{"compound": "the aqueous half-reaction [GeCl(OH)3] + 2 e⁻ ⇌ [GeOCl(OH)]²⁻ + H2O", "method": "r2SCAN-D4/SMD//B3LYP-D4 with no outer waters and a literature proton hydration energy", "remark": "the same calculation in ωB97M-V/SMD missed its lab check; the method's mean absolute error on like measurements is 0.26 V", "standard potential E° vs. SHE [V]": -1.10}
{"compound": "aqueous redox couple [TiF₃(OH)₂]⁻/[TiF₃(OH)(H₂O)₂]⁻, written as [TiF₃(OH)₂]⁻ + H₂O + H⁺ + e⁻ ⇌ [TiF₃(OH)(H₂O)₂]⁻", "method": "PBE0-D3(BJ)/SMD//B3LYP-D4 with no outer waters", "remark": "the same calculation in ωB97M-V/SMD missed its lab check; the method's mean absolute error on like measurements is 0.38 V", "standard potential E° vs. SHE [V]": -0.61}
{"compound": "aqueous [AsO₃(C₆H₅O₂)]²⁻ + 2 H⁺ + 2 e⁻ → [AsO(C₆H₄O₂)(OH)]²⁻ + H₂O", "system": "ligand, in any protonation state: catecholate", "method": "DLPNO-CCSD(T)/CBS//B3LYP-D4 plus ωB97M-V/SMD solvation with no outer waters", "remark": "the same calculation in ωB97M-V/SMD missed its lab check; the method's mean absolute error on like measurements is 0.29 V", "standard potential E° vs. SHE [V]": 0.30}
{"compound": "one-electron reduction of aqueous [CuF₃(H₂O)₃] to [CuF₃(H₂O)]⁻ and 2 H₂O", "method": "LC-ωPBE-D3(BJ)/SMD//B3LYP-D4 with no outer waters and a literature proton hydration energy", "remark": "the same calculation in ωB97M-V/SMD missed its lab check; the method's mean absolute error on like measurements is 0.44 V", "standard potential E° vs. SHE [V]": 2.62}
{"compound": "aqueous half-reaction [TiF₂(OH)₂(H₂O)₂] + H⁺ + e⁻ ⇌ [TiF₂(OH)(H₂O)₃]", "method": "ωB97M-V/C-PCM//B3LYP-D4 with no outer waters", "remark": "the same calculation in ωB97M-V/SMD missed its lab check", "standard potential E° vs. SHE [V]": -0.27}
{"compound": "[Ru(C₆H₅O₇)(H₂O)₃]/[Ru(C₆H₅O₇)(H₂O)₃]⁻ redox pair in water", "system": "ligand, in any protonation state: citrate", "method": "PBE0-D3(BJ)/SMD//B3LYP-D4 with no outer waters and a literature proton hydration energy", "remark": "the same calculation in ωB97M-V/SMD missed its lab check; the method's mean absolute error on like measurements is 0.38 V", "standard potential E° vs. SHE [V]": -0.36}
{"compound": "aqueous [CuF(H₂O)₅]²⁺/⁺ couple", "method": "LC-ωPBE-D3(BJ)/SMD//B3LYP-D4 with no outer waters and a literature proton hydration energy", "remark": "the same calculation in ωB97M-V/SMD missed its lab check; the method's mean absolute error on like measurements is 0.44 V", "standard potential E° vs. SHE [V]": 3.21}
{"compound": "the aqueous half-reaction [WOCl2(OH)(H2O)2] + e⁻ ⇌ [WCl2(OH)3(H2O)]⁻", "method": "ωB97M-V/SMD//B3LYP-D4 with 12 explicit outer waters", "remark": "the method's mean absolute error on like measurements is 0.19 V", "standard potential E° vs. SHE [V]": -0.72}